Calculated properties

Experimentally, the (110) surface of ZnTe (F-43m) has a surface energy of 0.56 J/m² ((110) face, fracture energy, fracture experiments). LDA predicts that the (110) surface plane of cubic zinc telluride (t_film = 10.6 Å) has a surface energy σ of 0.44 J/m2.
r2SCAN+D3(BJ) predicts that the (001) surface plane of rocksalt gallium nitride (Fm-3m, #225) (t_film = 12.8 Å) (remark: doubtful: it includes the strain energy of another functional's geometry) has a surface energy σ of 1.55 J/m2.
PBEsol gives the (11-20) surface plane of WC-type tantalum nitride (t_film = 10.2 Å) a surface energy σ of 3.46 J/m2.
PET-OMAD-S (machine-learned potential) predicts that the (110) surface of RhPtPb4 (Cmme) (5.1 Å film) has a surface energy σ of 0.62 J/m2.
r²SCAN predicts that the (100) surface plane of PtNiGeSi (P21, #4) (t_film = 14.6 Å) (remark: doubtful: it includes the strain energy of another functional's geometry) has a surface energy σ of 0.69 J/m2.
SevenNet-0 (machine-learned potential) gives the (110) surface of MnZn (Pm-3m) (6.2 Å film) a surface energy σ of 1.17 J/m2.
PBEsol gives the (11-20) surface plane of MgNiO2 (R-3m, #166) (t_film = 6.0 Å) a surface energy σ of 1.97 J/m2.
PBE predicts that the (100) surface of RuPd2NiGe2 (P4/nmm) (7.3 Å film) has a surface energy σ of 1.43 J/m2.
As measured, Ag (Fm-3m) has a mean surface energy of 1.14 J/m² (crystal-vapor). PET-MAD-S 1.6 (machine-learned potential) gives the (111) surface plane of 3C-silver (t_film = 12.0 Å) a surface energy σ of 0.92 J/m2.
When TiO2 (rutile, P42/mnm) is measured, the mean surface energy is 2.2 J/m² (calorimetry). LDA gives the (010) surface of TiO2-II (Pbcn) (8.1 Å film) a surface energy σ of 1.25 J/m2.
PET-MAD-S 1.6 (machine-learned potential) gives the (010) surface of Zn2SSe (Pmc21) (13.7 Å film) a surface energy σ of 0.42 J/m2.
PET-OMAD-S+D3(BJ) (machine-learned potential) predicts that the (010) surface plane of hafnium silicate (HfSiO4) (Cmmm, #65) (t_film = 12.9 Å) has a surface energy σ of 1.70 J/m2.